Simulation summary

- H at an interstitial site in amorphous In-Ga-Zn oxide (In:Ga:Zn = 2:2:1 at. ratio), 168-atom sample no. 8: DD-PBE0 + transition-state theory with r2SCAN prefactors (remark: a learned potential made the glass; the activation energy is too high, to judge by measurements) log10 of the defect's diffusivity in cm²/s (charge +1, at 100 °C) -18.5, log10 of the defect's diffusivity in cm²/s (charge +1, at 200 °C) -14.8, log10 of the defect's diffusivity in cm²/s (charge +1, at 300 °C) -12.3, log10 of the defect's diffusivity in cm²/s (charge +1, at 400 °C) -10.6
- (0001) face of ruthenium with 25% of its hcp hollows filled by oxygen in a 2×2 superstructure, surface Ru atom (bonded to O and 9 Ru, and to Mo of the adsorbate; 1.2 Å below the adsorbate-free surface's top heavy atom) beside intact adsorbed Mo(NMe2)4, coverage 0.99 per nm²: r2SCAN on r2SCAN+rVV10 geometries (remark: partly dissociated, with a bond stretched by over 18%) Bader charge of Ru (ground state) 0.05 e, Bader charge of Ru (with the core hole, counting its charge) -0.26 e
- a-HfO2 (6.7 OH/nm²), reaction O-[C6H11]* + MoCl5 → O-MoCl4* + [C6H11]Cl at a full inhibitor layer of 3-hexyne (bound by hexyne + H* → C6H11*; 2.5 per nm²), less one molecule per cell,, 1.19 nm² cell: rev-vdW-DF2//r2SCAN+rVV10 (remark: not checked against measurements; one patch of a glass that a learned potential made) transition-state energy (relative to the separated reactants) 0.34 eV, activation barrier (from the adsorbed state) 1.46 eV, reaction energy (from the separated reactants to the adsorbed products) -1.23 eV, reaction energy (from the separated reactants to the separated products) -0.92 eV
- amorphous mixed oxide of indium, gallium and zinc in the atomic proportions 1:3:2, In atom (neighbours O at 2.04, 2.08, 2.08 and 2.14 Å; H at 2.17 Å; nearest metal Ga at 3.10 Å; 2.17 Å from the defect) at interstitial H (charge 0; as H on metal; nearest metals Zn at 1.6 Å, In at 2.2 Å, Ga at 2.5 Å, Ga at 3.1 Å and Ga at 3.2 Å): DFT (r2SCAN) (remark: a learned potential made the glass; the structure isn't a minimum in HSE06; this method's Ga and In couplings were 30 to 70% too small in two measured radicals; the isotropic part lacks core polarization; this form is never the stable one in HSE06) isotropic ¹¹⁵In hyperfine coupling -57.6 MHz, principal ¹¹⁵In hyperfine value (smallest in size) -56.0 MHz, principal ¹¹⁵In hyperfine value (middle in size) -58.2 MHz, principal ¹¹⁵In hyperfine value (largest in size) -58.7 MHz